[PET-OMAD-S (machine-learned potential)] Pb6SnS7 (Immm), As_S (site 4 of 4), 1/14 substitution: energy of substitution = 1.18 eV
[HSE06+D3(BJ)] InAl3Te4 (P63mc), Bi_Te (site 1 of 4), 1/24 substitution (remark: doubtful: it includes the strain energy of another functional's geometry): energy of substitution = 1.82 eV
[PBEsol] Ba2Nb5O9 (P4/mmm), Cs_Ba, 1/4 substitution: energy of substitution = 2.29 eV
[HSE06] Ti2PdZn (F-43m), Sc substituting for Ti (next to 4 Pd and 4 Ti), 1 in 16: energy of substitution = -0.17 eV
[r2SCAN] La3Pd5Si (C2/m), Cu_Pd (12-fold site), 1/20 substitution: energy of substitution = 1.13 eV
[r2SCAN+D3(BJ)-ATM] Cd3Hg5Te8 (Cm), Bi_Te (site 6 of 8), 1/16 substitution: energy of substitution = 1.41 eV
[PBEsol] Fe2GeSi (P4/mmm), Sb_Si, 1/8 substitution: energy of substitution = 2.92 eV
[r2SCAN+SOC] TaNbNi2Al4 (Cm), W_Ta, 1/4 substitution (remark: doubtful: it includes the strain energy of another functional's geometry): energy of substitution = 0.42 eV
[LDA] InAl6Sb7 (R3m), Ga_In, 1/4 substitution (remark: doubtful: it includes the strain energy of another functional's geometry): energy of substitution = -0.18 eV
[PET-MAD-S 1.6 (machine-learned potential)] Hf4Zr3Ti (Pmn21), Nb_Zr (site 1 of 2), 1/12 substitution: energy of substitution = 0.44 eV
[MACE-MPA-0 (machine-learned potential)] wurtzite MgSe (P63mc), Te substituting for Se, 1 in 18: energy of substitution = 0.84 eV
[SG4] WAs2 (C2/m), Ir substituting for W, 1 in 12 (remark: doubtful: it includes the strain energy of another functional's geometry): energy of substitution = 0.65 eV
[r2SCAN] wurtzite-stannite Cu2HgSiS4, Re_Hg, 1/4 substitution: energy of substitution = 3.03 eV
[r2SCAN+rVV10] La2SnI2 (R-3m), Bi_La, 1/14 substitution: energy of substitution = 2.18 eV
[PET-OMat-S (machine-learned potential)] Au4AgCu2Sn5 (P3m1), Pt substituting for Au (site 2 of 4), 1 in 12: energy of substitution = -0.64 eV
[PBEsol] δ-Al3Ni2 (P-3m1), Hg_Al (11-fold site), 1/18 substitution: energy of substitution = 1.40 eV
[PBEsol] stannite-type Cu2ZnGeSe4, Te_Cu, 1/10 substitution: energy of substitution = 2.30 eV
[optB88-vdW] β-NbPt3, Bi_Nb (site 2 of 2), 1/8 substitution (remark: doubtful: it includes the strain energy of another functional's geometry): energy of substitution = 2.82 eV
[AM05] Sr2GeO4 (P21/c), Ru_Ge, 1/4 substitution (remark: doubtful: it includes the strain energy of another functional's geometry): energy of substitution = 4.40 eV
[r2SCAN] TlSe-type InGaTe2 (I4/mcm), Sn substituting for In, 1 in 8 (remark: doubtful: the cell's symmetry or starting geometry may have kept it from a lower structure): energy of substitution = 0.90 eV
[rev-vdW-DF2] Ca2PdAl3 (P63/mmc), Sr_Ca, 1/12 substitution (remark: doubtful: it includes the strain energy of another functional's geometry): energy of substitution = 0.48 eV
[PET-OMat-S (machine-learned potential)] Cu2FeSiSe4 (Fmm2), Ga substituting for Si, 1 in 4: energy of substitution = -0.65 eV
[MS2] NiCuGa4 (Fmmm), Au_Ni, 1/4 substitution (remark: doubtful: it includes the strain energy of another functional's geometry): energy of substitution = 0.73 eV
[LDA] CaGaAlS4 (C2/c), Sn substituting for Ga, 1 in 6 (remark: doubtful: it includes the strain energy of another functional's geometry): energy of substitution = 1.69 eV
[HSE06] NbW3Se6Te2 (P3m1), Bi substituting for Te (site 1 of 2), 1 in 6 (remark: doubtful: it includes the strain energy of another functional's geometry): energy of substitution = 1.85 eV
[HSE06] Cs2Na3LiAs2 (Pm), K_Na (next to 3 As, 1 Li and 2 Na), 1/12 substitution: energy of substitution = 0.35 eV
[SevenNet-0 (machine-learned potential)] BaIr2B2 (I4/mmm), Cl_B, 1/10 substitution: energy of substitution = -0.66 eV
[BEEF-vdW] rhombohedral BiFeO3 (R3c), Hf_Fe, 1/6 substitution (remark: doubtful: it includes the strain energy of another functional's geometry): energy of substitution = -5.73 eV
[r2SCAN] Ruddlesden-Popper Sr2TiO4 (I4/mmm), Er_Sr, 1/10 substitution: energy of substitution = -0.78 eV
[PBEsol] TaPd7 (C2/m), Au_Pd (next to 8 Pd and 4 Ta), 1/28 substitution (remark: doubtful): energy of substitution = 0.61 eV
[PET-OMat-S (machine-learned potential)] In4Sn (C2/m), Al substituting for Sn, 1 in 6 (remark: doubtful: it relaxed to a cell whose proportions differ from the given one's by over 8%): energy of substitution = 0.39 eV
[r2SCAN] AcScO3 (Imma), Zr substituting for Ac, 1 in 8: energy of substitution = 3.41 eV